DFT results

Al₅GaIn₂N₈ (Cm), neutral point defect Gaᵢ, simulation box of 32 atoms | DFT (PBEsol) (remark: doubtful) | net spin magnetisation per cell: 0.326 Bohr magnetons | highest spin magnetic moment among all atomic sites: 0.023 Bohr magnetons
Cs2Sr2AsBi (P4mm), neutral As interstitial, 24-atom cell | r2SCAN meta-GGA | net spin magnetisation per cell: 1 Bohr magnetons | highest spin magnetic moment among all atomic sites: 0.216 Bohr magnetons
Bi₂Sb₄S₄Te₅, point defect Sn_Bi (next to 2 S and 4 Te) in a sheet, 1 of 4 replaced | DFT-LDA (remark: doubtful) | net spin magnetisation per cell: 0.000 Bohr magnetons | highest spin magnetic moment among all atomic sites: 0.000 Bohr magnetons
TlLa₂NaTe₄ (P2/m), point defect Cd_Tl, 1 of 4 replaced | DFT (PBEsol) (remark: doubtful) | net spin magnetisation per cell: 0.307 Bohr magnetons | highest spin magnetic moment among all atomic sites: 0.090 Bohr magnetons
ZrHf₃O₈ (I4̄2m), point defect Nb_Hf (site 2 of 2), 1 of 12 replaced | DFT (PBEsol) | net spin magnetisation per cell: 1 Bohr magnetons
RuLaBa₂O₆ (P1̄), neutral point defect Baᵢ, simulation box of 30 atoms | DFT (PBEsol) (remark: not the ground state) | net spin magnetisation per cell: 7 Bohr magnetons | highest spin magnetic moment among all atomic sites: 1.365 Bohr magnetons
Li2O (Pnma), P substituting for O, 1 in 16 | PBEsol+SOC | net spin magnetisation per cell: 0.998 Bohr magnetons | highest spin magnetic moment among all atomic sites: 0.298 Bohr magnetons | maximum absolute site-resolved orbital moment m_orb: 0.000 Bohr magnetons
ZrMgSi₂O₇ (C2), neutral point defect Cuᵢ, simulation box of 33 atoms | DFT (PBEsol) | net spin magnetisation per cell: 0.926 Bohr magnetons | highest spin magnetic moment among all atomic sites: 0.397 Bohr magnetons
Al₅In₂P₃As₄ (R3m), point defect Sn_P (next to 4 Al), 1 of 9 replaced | AM05 | net spin magnetisation per cell: 1 Bohr magnetons | highest spin magnetic moment among all atomic sites: 0.250 Bohr magnetons
Sn₂La₂O₇ (Fd3̄m), point defect Cd_Sn, 1 of 8 replaced | r2SCAN meta-GGA | net spin magnetisation per cell: 2 Bohr magnetons | highest spin magnetic moment among all atomic sites: 0.251 Bohr magnetons
AgC₄N₃ (Ima2), point defect Hg_Ag, 1 of 4 replaced | r2SCAN+D3(BJ) | net spin magnetisation per cell: 1 Bohr magnetons | highest spin magnetic moment among all atomic sites: 0.290 Bohr magnetons
MgP2 (Cmce), Pb substituting for P (3-fold site), 1 in 48 | PBEsol+D3(BJ) (remark: doubtful: the moment doesn't fit the electron count, so bands are partly filled on this k-mesh) | net spin magnetisation per cell: 0.503 Bohr magnetons | highest spin magnetic moment among all atomic sites: 0.167 Bohr magnetons
rock-salt CrN (Fm-3m), Ti substituting for Cr, 1 in 16 | HSE06 hybrid DFT (remark: not the ground state; doubtful) | net spin magnetisation per cell: 44.17 Bohr magnetons
2H delafossite AlAgO₂, point defect Se_Ag, 1 of 8 replaced | DFT (PBEsol) (remark: doubtful) | net spin magnetisation per cell: 0.101 Bohr magnetons | highest spin magnetic moment among all atomic sites: 0.021 Bohr magnetons
Cs3SO4F (P-43m), Se substituting for F, 1 in 4 | DFT-LDA | net spin magnetisation per cell: 1 Bohr magnetons
Na2H2Ni3P2O10 (P-1), S substituting for O (site 3 of 4), 1 in 20 | DFT (PBEsol) (remark: doubtful: it relaxed to a cell whose proportions differ from the given one's by over 8%) | net spin magnetisation per cell: 12 Bohr magnetons | highest spin magnetic moment among all atomic sites: 1.593 Bohr magnetons